DFT results

When an O atom (bonded to 1 In, 2 Ga and 1 Zn; to 1 In and 2 Ga without the defect; 2.52 Å from the defect) at an O vacancy holding two H (charge 0; as two H on metals; the missing O was bonded to 3 Ga and 1 Zn; nearest metals Ga at 1.7 Å, Ga at 2.0 Å, Ga at 2.4 Å, Zn at 2.7 Å and Ga at 3.5 Å) in amorphous In-Ga-Zn oxide (In:Ga:Zn = 1:4:1) is calculated with r2SCAN (remark: such values missed their lab check; a learned potential made the glass), the NQCC C_Q for ¹⁷O is 4.57 MHz and the EFG tensor asymmetry is 0.50.
When an F atom (bonded to B, and to Zr of the surface; accepting an H bond from O; one of 2 alike) of intact adsorbed BF3 on monoclinic ZrO₂(-111) hydroxylated to 4.5 bridged OH groups/nm² (surface concentration Γ = 0.75 nm⁻²) is calculated with r2SCAN+rVV10 (remark: a bond of the surface opens), the F–B bond length is 1.45 Å, the adsorbate–substrate bond distance d(F–Zr) is 2.47 Å, the acceptor···H separation in the H bond accepted from O–H is 2.13 Å and the vertical position with respect to the top non-H surface atom prior to adsorption is 0.5 Å.
When a substrate-free HfO₂ film 4 cation layers thick, cut parallel to the (001) plane of the tetragonal P42/nmc crystal (indices referred to a 3.6 × 3.6 × 5.2 Å cell, in-plane lattice parameters optimized, as-cut areas used, clean surfaces) is calculated with HSE06 on r2SCAN+rVV10 geometries (remark: not checked against measurements; the film left that phase as it relaxed, and what it became depends on the search), the slab energy in excess of the bulk crystal divided by the total area of both surfaces is 0.654 J m-2 and the energy above the bulk monoclinic (P21/c) polymorph is 414.1 meV per cation.
We ran r2SCAN on an In atom (bonded to 5 O; to 6 O without the defect; 2.65 Å from the defect) at an O vacancy (charge +2; the missing O was bonded to 4 In; nearest metals In at 2.2 Å, In at 2.5 Å, In at 2.6 Å, In at 2.7 Å and In at 3.1 Å) in a-InGaZnO (In:Ga:Zn = 3:1:1) (remark: such values missed their lab check, which had only other elements; a learned potential made the glass; the sign means little, as η is near 1) and found that its ¹¹⁵In NQCC (C_Q) is 203 MHz and its EFG tensor asymmetry is 0.90.
We ran rev-vdW-DF2 on SiHOC(CF₃)(CHC(CF₃)(O))(ads) on Rh(100) (remark: some starts fell apart, so it may be short-lived) and found that its Si–H bond length in the adsorbate is 1.51 Å and its longest carbon-fluorine bond length in the adsorbate is 1.37 Å.
When Th diffusion along the coherent interface of Ir(111) with Ru(0001) (1:1 surface cells in registry, relative rotation 0°, ruthenium strained by 0.5% and 0.5%) is calculated with PBEsol (remark: the same calculation in r2SCAN missed its lab check; an idealized interface), the substitutional Th energy relative to the most stable Th site there is 0.00 eV and the energy of substitutional Th paired with an Ir-site vacancy, relative to the lowest-energy Th state there is 0.72 eV.
When As substituting for Si at the coincidence interface of Si-terminated NiSi2(111) with Ta-terminated WC-type TaN(0001) (one solute atom per 0.88 nm², matched at 7:12 surface cells, rotated by 10.9°, TaN strained by -1% and -1%) is calculated with r2SCAN (remark: this method missed its lab check; an idealized interface, with no sites tried inside the TaN; the host has moments that may be an artifact; the conductor would break within itself first), the Rice-Wang change in work of separation per solute atom, solute on the NiSi₂ fracture surface (negative if embrittling) is -0.77 eV and the shift in the work of separation per unit interface area due to segregation, for cleavage leaving the solute on NiSi₂ is -0.14 J m-2.
We ran r2SCAN on an O atom (bonded to 3 In and 1 Zn; 2.53 Å from the defect) at an O vacancy with one H 3.4 Å away (charge -1; as H on metal; the missing O was bonded to 3 In and 1 Ga; the metals nearest to the vacant site are Ga at 1.5 Å, Zn at 1.9 Å, Ga at 2.2 Å, Zn at 3.2 Å and Ga at 3.3 Å) in amorphous form of InGaZnO₄ (remark: not checked against measurements; a learned potential made the glass; metals trap two of the electrons, and in HSE06 such forms are almost never as stable as charge +1; without the cell's charged background, about 0.2 eV higher per unit of positive charge; with the core hole its sign may differ) and found that its ΔE_B(O 1s, initial state) with respect to the pristine-film O average is -0.60 eV and its initial-state O 1s core-level shift (CLS) from the same atom's binding energy in the pristine structure is -0.10 eV.
When a Ga vacancy near the interface of pseudomorphic Al0.25Ga0.75N on GaN(0001) (1.0 Å into the Al0.25Ga0.75N from interface 2, the N face, (000-1), of GaN against Al0.25Ga0.75N, at a site bonded to 4 N) is calculated with HSE06 (remark: one site in one model; a metastable level; a broken-symmetry spin state; this method missed its lab check), the vertical transition level relative to the valence band maximum of GaN, q = +1 → 0 is 1.03 eV, the E_relax after vertical transition (+1 → 0) is 0.36 eV, the vertical transition level relative to the valence band maximum of GaN, q = 0 → +1 is 0.31 eV, the E_relax after vertical transition (0 → +1) is 0.35 eV and the offset ΔQ of the potential energy minima in the configuration coordinate diagram, +1/0 is 1.5 amu^½ Å.
When the transition state of the gas-phase silylation Ni(dmap)2 + Si2H6 → Ni(SiH3)(dmap) + SiH3OCH(CH2N(CH3)2)(CH3) (triplet path; dmap: 1-dimethylamino-2-propoxide) is calculated with ωB97X-D3(BJ), the incipient Si–O bond distance is 1.78 Å and the MBO of the forming Si–O bond is 0.72.
When the surface reaction cyclo[C(CH₂CH₃)(SiCl₃)CHCHCHCH]* -> cyclo[C(CH₂CH₃)(SiCl₂)CHCHCHCH]* + Cl* on mixed Ni–Si-terminated NiSi(010) (cell setting with b < a < c) is calculated with harmonic transition-state theory on rev-vdW-DF2 (remark: this method missed its lab check on barriers), the lg(k_fwd/s⁻¹) at 200 °C is -1.1, the lg(k_fwd/s⁻¹) at 300 °C is 1.4, the lg(k_fwd/s⁻¹) at 400 °C is 3.1, the log10 k_b (s⁻¹ per site, unit coverages) at 300 °C is -9.8 and the log₁₀ of the surface reaction probability per collision from the gas phase at 300 °C is -0.4.
We ran HSE06//r2SCAN+rVV10 on the removal of one surface atom as SiBr4(g) on restructured clean β-Si₃N₄(0001) after N-to-Br exchange of 2.0 N nm⁻² at 3 Br per N removed (1.50 nm^2 surface supercell) (remark: not checked against measurements; a rebuilt layer, which a real surface needn't reach; an upper bound) and found that its energy cost of removal at the easiest site found, with any ligands abstracted from the surface is 8.61 eV.
We ran HSE06 ΔSCF on r2SCAN+rVV10 geometries on a Cl atom (bonded to Nb; Cl-Nb 2.27 Å) of intact adsorbed NbCl5 on α-cristobalite SiO₂(101) surface with 2.4 OSi(CH3)3 and 2.4 OH groups per nm² (surface concentration Γ = 0.61 nm⁻²) (remark: not checked against measurements; one of several forms of this termination) and found that its core-level Cl 2p3/2 binding-energy shift relative to Cl bonded to Nb in gaseous NbCl₅, a mean over 5 such atoms is -1.24 eV.
When the reaction CHCHCCHCHCC* → CHCHCCHCH* + C2* on Al-terminated NiAl(100) is calculated with harmonic transition-state theory on RPBE//rev-vdW-DF2, the lg(k_fwd/s⁻¹) at 200 °C is 2.2, the lg(k_fwd/s⁻¹) at 300 °C is 4.2, the lg(k_fwd/s⁻¹) at 400 °C is 5.6 and the log10 k_b (s⁻¹ per site, unit coverages) at 300 °C is 1.5.
We ran r2SCAN+rVV10 on ZrO₂ in the tetragonal P42/nmc structure with Sc replacing 12.5% of the cations, charge-balanced by vacancies on 3.12% of the O sites (on a (111) polar-phase template at +2% epitaxial strain, in its own energetically favored orientation, one Zr₂₈Sc₄O₆₂ quasirandom configuration) (remark: the tetragonal cell is distorted, and is tetragonal only on average) and found that its effective coordination number (ECN) of Sc is 5.9, its average bond distance of Sc to its bonded neighbors is 2.141 Å, its effective coordination number (ECN) of Zr is 6.6, its average bond distance of Zr to its bonded neighbors is 2.150 Å, its effective coordination number (ECN) of O is 3.4 and its average bond distance of O to its bonded neighbors is 2.152 Å.
When a defect pair of a C-for-O substitution and a Sr-for-Hf substitution in HfZrO₄ (HZO) (Pc, no. 7) (polar orthorhombic phase, Hf and Zr in alternate (001) planes, charge -1, spin 1/2, on the O site with 2 Hf and 1 Zr at a mean 2.11 Å, about C1 symmetry, nucleus: Zr with 7 O at 2.05 to 2.30 Å, 3.55 Å from the atom with the most spin) is calculated with DD-PBE0 on HSE06 geometries, the ⁹¹Zr quadrupole coupling constant C_Q is -29.1 MHz and the N↑ − N↓ in the atom's Voronoi cell is 0.008 electrons.
We ran r2SCAN+rVV10 on GaN(0001) after 3.8 HF per nm² adsorb on a surface having three Ga–OH and one Ga–H₂O per four top-layer Ga atoms (1.05 nm^2 surface supercell) (remark: a rebuilt layer, which a real surface needn't reach; the polar slab has an unscreened field; the starting surface has a lower form) and found that its mean Bader charge of lifted surface Ga bonded to 2 F from the added atoms, before modification is 1.74 e and its final mean Bader charge on lifted surface Ga with 2 bonds to added F is 2.09 e.
When an Os-for-Sn substitution in cassiterite (tin dioxide) (total magnetic moment 1 μB for q = +3 and 0 μB for q = +2) is calculated with HSE06 (remark: such values missed their lab check), the luminescence band width at 0 K for capture of an electron by the defect with charge +3 is 0.45 eV.
We ran HSE06 ΔSCF on r2SCAN geometries on a Ga atom (with a share of the trapped electrons; neighbours O at 1.92, 1.92 and 1.98 Å; nearest metal Zn at 2.62 Å; 3.78 Å from the defect) at an O vacancy holding one H (charge -1; as H on metal; the missing O was bonded to 4 Zn; nearest metals Zn at 1.7 Å, Zn at 2.0 Å, Zn at 2.3 Å, Zn at 2.7 Å and Zn at 3.3 Å) in amorphous Ga-Zn mixed oxide with a molar Ga-to-Zn ratio of 1:2 (remark: not checked against measurements; a learned potential made the glass; it may ionize in a larger cell; metals trap two of the electrons, and in HSE06 such forms are almost never as stable as charge +1; includes a lasting rearrangement of the glass; without the cell's charged background, about 0.2 eV higher per unit of positive charge) and found that its Ga 2p binding energy relative to the average for gallium in the defect-free film is -1.21 eV.
We ran r2SCAN on HSE06 geometries on a defect pair of a Pt substitutional and a Sb substitutional in c-silicon (charge 0, spin 1/2, about Cs symmetry, nucleus: Pt with 3 Si at 2.30 to 2.33 Å and 1 Sb at 2.55 Å, part of the defect and with the most spin) (remark: transition-metal guests' couplings missed their lab check; the orbital term is left out, and may be large; in a test radical the isotropic part was over 25% off the all-electron value) and found that its axial component (A_∥ − A_iso)/2 of the ¹⁹⁵Pt hyperfine tensor is 280 MHz.
When a Si dangling bond (three C back-bonds) near the nitrided SiO₂/4H-SiC(0001) and (000-1) interfaces (0.7 Å into the 4H-SiC from interface 1, the Si face, (0001), of 4H-SiC against nitrided SiO2, total charge 0, reaction: Si-F + H2O → Si-OH + HF) is calculated with r2SCAN+rVV10 (remark: one path at one site in one model; an end point may not be fully relaxed; the path dips below its start; not checked against measurements), the forward activation energy is 1.24 eV and the reaction energy (negative = exothermic) is -0.24 eV.
We ran r2SCAN+rVV10 on polar orthorhombic HfO₂ (space group 29) with cation-site Er at 6.25% and compensating O vacancies on 1.56% of the O sublattice (film orientation (111), biaxial strain +2%, one Hf₃₀Er₂O₆₃ SQS, switching path: uniform, polar ↔ spacer layer swap) (remark: not checked against measurements; another path to the same state is lower) and found that its switching barrier E_b is 74.2 meV per formula unit.
When Zn₂SnO₄ (P₄₁₂₂) with 6.25% of the O sites occupied by F (3.1×10²¹ cm⁻³) (dopants neutral and periodically repeated, neighbours 3 Zn and 1 Sn, cell held at the undoped r2SCAN lattice, Wyckoff site symmetry 1, SOC off) is calculated with TASK on r2SCAN geometries (remark: the same calculation in HSE06 missed its lab check; another form is close in energy, and other methods may prefer it), the theoretical band-gap change ΔE_g for jellium electron doping of the pure host to the same carrier concentration is -0.104 eV, the optical bandgap increase of the undoped host with as many excess electrons in a homogeneous neutralizing background is 1.738 eV, the optical mass of the pristine host at the same free-electron density with compensating jellium is 0.605 mₑ and the unscreened plasma energy ħω_p of the undoped host at the same electron density in jellium is 2.65 eV.
We ran r2SCAN on a regular Si atom (as a self-trapping site) near the interface of HfO2/SiO2 on Si(110) (1.6 Å into the a-SiO₂ layer from interface 3, its second interface with HfO₂, bonded to 4 O) (remark: one site in one model; shallow levels aren't counted) and found that its most stable charge state over the full Si bandgap is 0.00 e.